Computed values

* amorphous SiO2 with 4.1 OH per nm², reaction FC6H4NH2 → C6H5FN* + H* (by N-H scission, opening one of the surface's Si-O bonds), 1.45 nm² cell: ωB97M-V//r2SCAN+rVV10 (remark: r2SCAN+rVV10 missed its lab check on barriers; one patch of a glass that a learned potential made; the slab has a lower form) transition-state energy relative to the adsorbed state 1.76 eV, transition-state energy referenced to the reactants at infinite separation 0.61 eV
* clean Si(100) surface in the p(2×2) buckled-dimer reconstruction, etch step CCl4(g) → CCl (on 3 Si) + 3 Cl (each on 1 Si), with the surface's Si-Si parted (CCl4 breaking its C-Cl bond), 1.18 nm² cell: rev-vdW-DF2//r2SCAN+rVV10 (remark: not checked against measurements) reaction barrier with respect to the path's starting point 0.00 eV, energy of the TS referenced to the separated reactants -0.54 eV, reverse reaction barrier 5.15 eV, Ea,overall (largest rise from any state to a later one) 0.00 eV